Computed values

| Formula | Case | Method | Remark | Binding energy (positive if bound) relative to interstitial H 4.5 Å into the amorphous Si2N2O (Fermi level at the VBM of Si) [eV] | Binding energy (positive if bound) relative to interstitial H 4.5 Å into the amorphous Si2N2O (Fermi level at mid-gap of Si) [eV] | Binding energy (positive if bound) relative to interstitial H 4.5 Å into the amorphous Si2N2O (Fermi level at the CBM of Si) [eV] |
|---|---|---|---|---|---|---|
| dangling bond on twofold Si-coordinated N with H added near the Si2N2O/Si(001) interface | d_int = 4.7 Å (in a-Si2N2O, from interface #2) | HSE06 | one site in one model; a lower structure may be missing; not checked against measurements | 1.13 | 1.13 | 1.13 |